Calculated properties

| crystal | space group | functional | result |
|---|---|---|---|
| Fe3Co | Cmcm | r²SCAN | shortest Fe–Co distance 2.45 angstrom; shortest Fe–Fe distance 2.45 angstrom |
| MnSn2O6 | P42/mnm | r2SCAN+U | shortest Mn–O distance 1.91 angstrom; shortest Sn–O distance 2.05 angstrom |
| La2PdCuZn4 | Amm2 | r²SCAN | shortest Cu–Zn distance 2.58 angstrom; shortest Pd–Zn distance 2.68 angstrom; shortest La–Pd distance 2.79 angstrom; shortest La–Cu distance 2.85 angstrom |
| PdAu8Sn2 | Immm | r²SCAN | shortest Au–Au distance 2.82 angstrom; shortest Au–Sn distance 2.85 angstrom; shortest Pd–Au distance 2.85 angstrom |
| La2MgAl3 | P63/mmc | r²SCAN | shortest Al–Al distance 2.81 angstrom; shortest Mg–Al distance 2.94 angstrom; shortest La–La distance 3.18 angstrom |
| PbHgHF6 | P1 | r²SCAN | shortest H–F distance 1.03 angstrom; shortest Hg–F distance 2.20 angstrom; shortest Pb–F distance 2.21 angstrom |
| CaNi2Si2 | I4/mmm | r²SCAN | shortest Ni–Si distance 2.29 angstrom; shortest Ca–Si distance 3.07 angstrom |
| Li3Ag2Cl6 | C2/m | r²SCAN | shortest Li–Cl distance 2.49 angstrom; shortest Ag–Cl distance 2.52 angstrom |
| Ta2V4C3S3 | C2/c | r²SCAN | shortest V–C distance 2.09 angstrom; shortest Ta–C distance 2.12 angstrom; shortest V–S distance 2.51 angstrom |
| Fe5NiSi2 | P-4m2 | r²SCAN | shortest Fe–Fe distance 2.41 angstrom; shortest Fe–Si distance 2.42 angstrom; shortest Ni–Si distance 2.42 angstrom |
| SbSI | Pnma | r2SCAN+rVV10 | shortest Sb–S distance 2.49 angstrom; shortest Sb–I distance 3.11 angstrom |
| C3H5N7O2 | Cc | r2SCAN+rVV10 | shortest H–N distance 1.03 angstrom; shortest C–H distance 1.08 angstrom; shortest O–N distance 1.29 angstrom; shortest C–N distance 1.30 angstrom; shortest N–N distance 1.32 angstrom; shortest C–O distance 1.33 angstrom |
| NdPd2Si2 | I4/mmm | r²SCAN | shortest Si–Si distance 2.38 angstrom; shortest Pd–Si distance 2.47 angstrom; shortest Nd–Si distance 3.21 angstrom |
| K2HgHCl5 | Cmc21 | r2SCAN+rVV10 | shortest H–Cl distance 1.38 angstrom; shortest Hg–Cl distance 2.40 angstrom; shortest K–Cl distance 3.07 angstrom |
| MgIrGa | P-6m2 | r²SCAN | shortest Ir–Ga distance 2.46 angstrom; shortest Mg–Ir distance 2.89 angstrom |
| Li2CdSb | Fm-3m | r²SCAN | shortest Li–Cd distance 2.93 angstrom; shortest Li–Sb distance 2.93 angstrom |
| Ag6(BO4)(SO4) | I41/amd | r²SCAN | shortest S–O distance 1.48 angstrom; shortest B–O distance 1.49 angstrom; shortest Ag–O distance 2.15 angstrom |
| CeSc2WO8 | Cmmm | r²SCAN | shortest W–O distance 1.92 angstrom; shortest Sc–O distance 2.11 angstrom; shortest Ce–O distance 2.12 angstrom |
| CsTl3F6 | P21/c | r²SCAN | shortest Tl–F distance 2.17 angstrom; shortest Cs–F distance 2.91 angstrom |
| BaLaAuTe3 | Pnma | r2SCAN+rVV10 | shortest Au–Te distance 2.69 angstrom; shortest La–Te distance 3.25 angstrom; shortest Ba–Te distance 3.50 angstrom |
| Co3Pt2 | Fdd2 | r²SCAN | shortest Co–Co distance 2.37 angstrom; shortest Co–Pt distance 2.54 angstrom |
| AlB2-type DyGa2 | - | r²SCAN | shortest Ga–Ga distance 2.41 angstrom; shortest Dy–Ga distance 3.16 angstrom |
| Gd2AsBr2 | P-3m1 | r2SCAN+rVV10 | shortest Gd–As distance 2.85 angstrom; shortest Gd–Br distance 2.96 angstrom |
| Ti2Nb3Zn3 | Pmmm | r²SCAN | shortest Nb–Zn distance 2.76 angstrom; shortest Ti–Zn distance 2.78 angstrom |